{"compound": "epsilon-In2S3", "system": "(11-20) slab, t_film = 9.9 Å", "method": "LDA", "EA [eV]": 5.82}
{"compound": "YAgSe2", "space_group": "P-3m1", "system": "(11-20) slab, t_film = 16.1 Å", "method": "PBEsol", "EA [eV]": 3.86}
{"compound": "MgCu2SiS2Se2", "space_group": "Fmm2", "system": "(110) surface, 13.8 Å film", "method": "PBEsol", "EA [eV]": 4.41}
{"compound": "LiTiSi2O6 pyroxene", "system": "(001) slab, t_film = 7.4 Å", "method": "PBEsol", "remark": "doubtful", "EA [eV]": 5.01}
{"compound": "Rb2PtH6", "space_group": "Fm-3m", "system": "(110) surface, 6.0 Å film", "method": "PBEsol", "EA [eV]": 1.23}
{"compound": "SrYSe2F", "space_group": "P4/nmm", "system": "(100) slab, t_film = 8.1 Å", "method": "r²SCAN", "EA [eV]": 3.66}
{"compound": "CsPdBr3", "space_group": "C2/m", "system": "(010) slab, t_film = 5.4 Å", "method": "PBEsol", "EA [eV]": 4.54}
{"compound": "MgCdZnSe3", "space_group": "P3m1", "system": "(11-20) slab, t_film = 10.4 Å", "method": "TASK", "EA [eV]": 2.89}
{"compound": "LaH2Cl", "space_group": "R-3m", "system": "two-dimensional crystal, thickness of 3 layers", "method": "r²SCAN+D3(BJ)", "EA [eV]": 3.84}
{"compound": "YScInN3", "space_group": "Pmmn", "system": "(010) slab, t_film = 11.8 Å", "method": "SCAN+rVV10", "EA [eV]": 2.49}
{"compound": "CuTa2O6", "space_group": "Imm2", "system": "(100) slab, t_film = 5.7 Å", "method": "HSEsol", "EA [eV]": 5.03}
{"compound": "In2Al3P3As2", "space_group": "Imm2", "system": "(100) surface, 8.1 Å film", "method": "LDA", "EA [eV]": 4.27}